DFT results

We ran r2SCAN+rVV10 on Li2KAsSe4 (space group I-42m, no. 121) and found that its 3p-projected electron count per K site in the occupied bands is 6.0, its centre of gravity of the occupied K 3p states with respect to the top of the valence band is -12.78 eV, its 4s-projected electron count per As site in the occupied bands is 1.5, its centre of gravity of the occupied As 4s states with respect to the top of the valence band is -12.23 eV, its 4p-projected electron count per As site in the occupied bands is 2.9 and its 4p-projected electron count per Se site in the occupied bands is 4.8.

When ZnO (space group I4/m, no. 87) is calculated with r2SCAN meta-GGA, the energy separation between the two highest valence bands is 0.16 eV.

We ran r2SCAN meta-GGA on UTh2La3N6 (space group C2/m, no. 12) and found that its DOS at E_F is 0.34 per eV per atom.

We ran r2SCAN meta-GGA on GaY4SbN (space group Cmcm, no. 63) and found that its average Bader charge of Y is 1.59 e, its average Bader charge of Ga is -2.28 e, its average Bader charge of Sb is -2.08 e and its average Bader charge of N is -2.02 e.

When Ag4BaAs3 (space group P4/mmm, no. 123) is calculated with r2SCAN meta-GGA, the average volume per atom is 22.2 Å3/atom.

When SrPb3F8 (space group I4/mmm) is calculated with r2SCAN meta-GGA, the electron effective mass in the ab plane is 3.3 m_e and the effective mass of electrons along the crystallographic c axis is 0.85 m_e.

When Pd2ZrSr (space group P4/mmm, no. 123) is calculated with r2SCAN meta-GGA, the 4d-projected electron count per Zr site in the occupied bands is 2.9, the centroid of the occupied Zr 4d PDOS (E_F = 0) is -2.57 eV, the 4d-projected electron count per Pd site in the occupied bands is 9.3 and the centroid of the occupied Pd 4d PDOS (E_F = 0) is -3.37 eV.

We ran r2SCAN meta-GGA on Ti16C5N3 (space group Cm, no. 8) (remark: metallic, and in good metals electrons carry most of the heat) and found that its bulk-to-shear modulus ratio is 1.97, its compressional wave velocity is 7.72 km s⁻¹, its transverse sound velocity is 4.24 km s⁻¹, its average acoustic velocity is 4.73 km s⁻¹, its characteristic Debye temperature Θ is 601 K and its minimum lattice thermal conductivity is 1.6 W/(m K).

When InSr3P (space group C2/m, no. 12) is calculated with r2SCAN+rVV10, the interband imaginary permittivity ε″ at 3 eV is 7.9 and the interband imaginary permittivity ε″ at 5 eV is 3.5.

When In2ZnTe3S (space group P1, no. 1) is calculated with r2SCAN+rVV10, the energy separation between the two highest valence bands is 0.02 eV.

We ran r2SCAN+rVV10 on FrLuMnSe3 (space group Cmcm) and found that its total magnetic moment per atom is 0.00 Bohr magnetons per atom.

When Sc4SbTe4 (space group C2/m) is calculated with r2SCAN+rVV10, the interband imaginary permittivity ε″ at 3 eV is 10 and the interband imaginary permittivity ε″ at 5 eV is 6.7.